Simulation summary

According to r²SCAN+rVV10, a C atom (in C5H13OSi; bonded to H, O and 2 C) of the adsorbed product of the step O-SiMe2(NMe2)* + iPrOH → O-SiMe2(OiPr)* + HNMe2 (earlier: SiMe2(NMe2)2 binds at O-H and loses NMe2 as HNMe2) on α-cristobalite SiO2(101) with 4.9 single silanols per nm² (coverage 0.61 per nm²) (remark: the product may have lower forms) has a bond distance R(C–H) of 1.10 Å, a bond distance R(C–O) of 1.46 Å, a min. C-C bond distance of 1.51 Å, a length of the longest carbon–carbon bond of 1.52 Å and a perpendicular height above the outermost heavy atom of the adsorbate-free substrate of 2.3 Å.